First-principles data

- a-InGaZnO4 (cooling rate 3 K/ps), O atom (bonded to 1 In, 1 Ga and 1 Zn; 2.63 Å from the defect) at an O vacancy holding one H (charge +1; as H on metal; the missing O was bonded to 1 In, 1 Ga and 2 Zn; nearest metals Ga at 1.9 Å, Zn at 2.1 Å, Zn at 2.5 Å, In at 2.6 Å and Ga at 3.5 Å): HSE06 on r2SCAN geometries (remark: such values missed their lab check; a learned potential made the glass) oxygen-17 quadrupolar coupling C_Q 6.34 MHz